First-principles data

Within DFT (LDA), Zr8ZnCdGa2 (space group P422) is found to have an enthalpy of formation of -0.30 eV per atom.
Within optB88-vdW, Sc2HfZrTi4Sb4 (space group Amm2) is found to have an enthalpy of formation of -0.59 eV per atom.